Calculated properties

With DFT-r2SCAN, we obtain for GaTi₄AsN₂ (P6̄m2) a mean ε2 over 800–2500 nm (interband only, no Drude term) of 40. Calculations on Ho₃DyLi₄S₈ (R3̄m) with DFT-r2SCAN yield an E(VB) − E(VB−1) of 0.05 eV. Calculations on Ag₂Co₂La₇ (Imm2) with DFT-r2SCAN yield an E_form of -0.04 eV/atom. With DFT-r2SCAN, we obtain for Sn₆Rh₆Sr (Immm) a ρλ along the worst axis of 84.5 ×10⁻¹⁶ Ω m². Calculations on AlCr₂ (I4/mmm) with DFT-r2SCAN yield a volume-specific absorption cross-section σ_abs/V of a small sphere in H₂O (400–700 nm) of 9.5 μm²/μm³ and a volume-specific absorption cross-section σ_abs/V of a small sphere in H₂O (700–1350 nm) of 2.9 μm²/μm³. Calculations on GaZn₂Cu₅ (I4/mmm) with DFT-r2SCAN yield an E_form of -0.10 eV/atom. With DFT-r2SCAN, we obtain for Mo₅W₄Sc (P4/mmm) (remark: metallic, and in good metals electrons carry most of the heat) a B/G of 2.10, a compressional wave velocity of 5.41 km s⁻¹, a sound velocity vT (shear mode) of 2.92 km s⁻¹, a vm of 3.26 km s⁻¹, a ΘD of 383 K and a minimum phonon thermal conductivity of 0.98 W/mK. With DFT-r2SCAN, we obtain for Ca3Ni2Zn2Sb4 (P-3m1) an E_form of -0.63 eV/atom. Calculations on Pt₄SeS₃ (P4̄m2) with r²SCAN shifted to the HSE06 gap yield an ordinary index no at 589 nm (E ⊥ c) of 3.49 and a c-axis refractive index at 589 nm of 4.50. Calculations on MgHgS₂O₈ (C2/m) with DFT-r2SCAN yield an E above hull of 0.0 meV atom⁻¹, an E_coh per atom of 4.20 eV/atom, a density of 4.43 g/cm³ and a spin-orbit-corrected formation energy per atom of -1.632 eV/atom. Calculations on MnCrNb₂ (Fm3̄m) with DFT-r2SCAN yield an elastic tensor component C11 of 377 GPa, an elastic tensor component C12 of 114 GPa and an elastic tensor component C44 of 50.3 GPa. Calculations on PuU₂Rb₃O₉ (P3m1) with r²SCAN+U yield an average net Bader charge per Rb atom of 0.84 e, an average net Bader charge per U atom of 2.92 e, an average net Bader charge per Pu atom of 2.49 e and an average net Bader charge per O atom of -1.20 e.